We ran RPBE-D3//r2SCAN+rVV10 on HF on α-cristobalite SiO2(101) with 2.4 trimethylsiloxy and 2.4 OH groups per nm² (undissociated, 0.61 molecules/nm²) (remark: not checked against measurements; one of several forms of this termination) and found that its adsorption energy (negative if bound) is -0.50 eV.